DFT results

We ran DFT-PBEsol on a (10-11)-oriented Ta3Nb4Co6 surface (No. 166) (film thickness 4.2 Å) and found that its density of states N(E) averaged over approximately E_F ± 0.2 eV is 1.354 states/eV per atom, its DOS spin polarization near E_F is -0.65 % and its largest on-site spin moment is 0.640 Bohr magnetons.
We ran DFT (r2SCAN) on Na on the Li site in LiZrPdAl (No. 216) (1 out of 8) and found that its a-axis lattice constant is 6.364 angstrom, its doped-site bond distance d_avg, averaged over the 8 nearest neighbours is 2.808 angstrom and its per-atom volume change ΔV/V_0 is 1.177 %.
When the (11-20) surface of CaCoNi2Ga4 (R-3m) (8.0 Å film) is calculated with DFT (r2SCAN), the average nearest-neighbor distance is 2.470 angstrom, the slab thickness between the outermost nuclei is 6.300 angstrom and the closest atom–atom distance is 2.357 angstrom.
We ran DFT-PBEsol on Cd3Se2Te (No. 119) (remark: doubtful: it relaxed to a cell whose proportions differ from the given one's by over 8%) and found that its bulk modulus K is 48 GPa.
When a neutral Hf vacancy (15-fold site) in Hf5AlSn2 (C2/c) (32-atom cell, from the pure elements) is calculated with DFT (r2SCAN), the ΔE_f is 2.7 eV.
We ran DFT (r2SCAN) on a neutral Sr vacancy (site 1 of 2) in NaSr2InBr6 (R3) (30-atom cell, from the pure elements) and found that its ΔE_f is 5.1 eV.
We ran r2SCAN+rVV10 on a (001)-oriented NaFeGe2O6 pyroxene surface (film thickness 5.3 Å) (remark: not the ground state) and found that its largest on-site spin moment is 3.865 Bohr magnetons.
We ran PBEsol+DMFT on a (110)-oriented CoPdZn2 surface (No. 123) (film thickness 6.2 Å) and found that its calculated energy band gap is 0.0 eV.
When a (110)-oriented SrNiAl2 surface (No. 63) (film thickness 7.7 Å) is calculated with DFT (r2SCAN), the density of states N(E) averaged over approximately E_F ± 0.2 eV is 0.483 states/eV per atom.
When the (11-20) surface of CaLaPTe (R3m) (6.5 Å film) is calculated with mBEEF, the ionization potential (IP) is 4.0 eV.
We ran SCAN+rVV10 on KMgSbCl6 (P312) (remark: doubtful: it includes the strain energy of another functional's geometry) and found that its enthalpy of formation is -1.7 eV/atom.
When Ir on the Nb site (6-fold site) in Dion–Jacobson layered perovskite CsSr2Nb3O10 (1 out of 6) is calculated with hybrid DFT (HSE06) (remark: doubtful), the calculated largest energy gap near the Fermi level is 1.327 eV.